Q: What does DFT-HSE06 give for As on Ge's site next to B on Ge's site in diamond-cubic Ge in Fd-3m (at the measured lattice, charge 0, C3v symmetry)?
A: The mean distance from B to 3 Ge neighbours (for the defect's B, 64-site cell, one k-point) is 2.155 Å.